As-doped Ru(101̄1) (one substitutional dopant, site 0.3 Å below the surface) | rev-vdW-DF2 (remark: this method missed its lab check on pure metals) | substitution energy (As taken from gaseous AsH3 minus 3/2 H2, Ru returned to solid Ru) -2.13 eV | segregation energy (from the like site 4.4 Å deep, negative if this site is favored) -2.13 eV
Pt in place of one Si atom 3.4 Å below the Si/Ti-terminated TiSi(210) surface, axes b < c < a | rev-vdW-DF2 (remark: this method missed its lab check on pure metals) | substitution energy (Pt taken from solid Pt, Si returned to solid Si) 0.42 eV | segregation energy (from the like site 5.0 Å deep, negative if this site is favored) -0.06 eV
Pt_Ti defect at a depth of 0.6 Å in Si/Ti-terminated C54-TiSi₂(131), axes a < b < c | r²SCAN+rVV10 on rescaled rev-vdW-DF2 geometries (remark: the same calculation in rev-vdW-DF2 missed its lab check on pure metals) | substitution energy (Pt taken from solid Pt, Ti returned to solid Ti) 0.16 eV | segregation energy (from the like site 4.6 Å deep, negative if this site is favored) -0.80 eV
single Sn impurity on a subsurface Ni site 3.4 Å deep in ferromagnetic Ni(100) | RPBE on rescaled rev-vdW-DF2 geometries (remark: the same calculation in rev-vdW-DF2 missed its lab check on pure metals) | substitution energy (Sn taken from solid α-Sn, Ni returned to ferromagnetic solid Ni) -0.04 eV | segregation energy (from the like site 5.2 Å deep, negative if this site is favored) 0.01 eV
stepped Rh(211) with one Rh atom at a depth of 2.2 Å replaced by Pd | BEEF-vdW on rescaled rev-vdW-DF2 geometries (remark: the same calculation in rev-vdW-DF2 missed its lab check on pure metals) | substitution energy (Pd taken from solid Pd, Rh returned to solid Rh) 0.28 eV | segregation energy (from the like site 4.5 Å deep, negative if this site is favored) -0.04 eV
Zr-doped Mo(111) (one substitutional dopant, site 2.5 Å below the surface) | rev-vdW-DF2 (remark: this method missed its lab check on pure metals) | substitution energy (Zr taken from solid Zr, Mo returned to solid Mo) 0.18 eV | segregation energy (from the like site 5.2 Å deep, negative if this site is favored) 0.12 eV
Ir in place of one Al atom in the top plane of the Al/Ir-terminated IrAl(110) surface | BEEF-vdW on rescaled rev-vdW-DF2 geometries (remark: the same calculation in rev-vdW-DF2 missed its lab check on pure metals) | substitution energy (Ir taken from solid Ir, Al returned to solid Al) 2.84 eV | segregation energy (from the like site 4.4 Å deep, negative if this site is favored) -1.08 eV
Rh substituting for one Si atom at a depth of 0.4 Å in Si-terminated TaSi₂(101̄2) | BEEF-vdW on rescaled rev-vdW-DF2 geometries (remark: the same calculation in rev-vdW-DF2 missed its lab check on pure metals) | substitution energy (Rh taken from solid Rh, Si returned to solid Si) 0.52 eV | segregation energy (from the like site 4.2 Å deep, negative if this site is favored) -0.65 eV